Calculated properties

low-density amorphous structure of InGaZnO$_{4}$ at 5.24 grams per cubic centimetre, Zn atom (bonded to 3 O; 2.37 Å from the defect) at an O vacancy (charge +2; the missing O was bonded to 1 In and 3 Zn; nearest metals In at 2.2 Å, Zn at 2.3 Å, Zn at 2.4 Å, Zn at 2.5 Å and Ga at 3.6 Å) / LAK on r2SCAN geometries (remark: such values missed their lab check; a learned potential made the glass; includes a lasting rearrangement of the glass) / ⁶⁷Zn C_Q 53.8 MHz